HSE06 gives Ga6P2As3Sb (P-4m2) (+2% biaxial strain in the (001) plane) a calculated band gap of 1.15 eV. r²SCAN gives tetragonal AgCuZnSiSe4 (I-4, #82) a calculated band gap of 1.11 eV. HSE06+D3(BJ) predicts that rhombohedral TiTeHBr (R3m, #160) (keeping the ZrTeHBr lattice) has a calculated band gap of 1.64 eV. HSE06 gives orthorhombic SrPdMnGe2 (strontium palladium manganese germanide) (F222, #22) a calculated band gap of 0.00 eV. r²SCAN predicts that monoclinic Na2MoO2Te2 (C2/c, #15) has a calculated band gap of 1.33 eV. HSE03+SOC gives monoclinic Cu2CdGeSeTe3 (Cm, #8) (-0.75% biaxial strain parallel to (001)) a calculated band gap of 0.34 eV. r2SCAN+rVV10 predicts that AgTeF6 (Fm-3m) has a calculated band gap of 0.00 eV. HSE06 predicts that hexagonal Ba2Mg2As2O (P63/mmc, #194) has a calculated band gap of 1.77 eV. vdW-DF3-opt2 predicts that Be2SSe (P-4m2) has a calculated band gap of 2.46 eV. r2SCAN+D3(BJ)-ATM gives orthorhombic Ti2TaN3 (titanium tantalum nitride) (Immm, #71) a calculated band gap of 0.00 eV. HSE06 predicts that tetragonal SrAl2Te4 (strontium aluminum telluride) (P4/nbm, #125) (-2% biaxial strain parallel to (110)) has a calculated band gap of 2.02 eV. HSE06 gives hexagonal Ti6HfSiC4 (P-6m2, #187) a calculated band gap of 0.00 eV.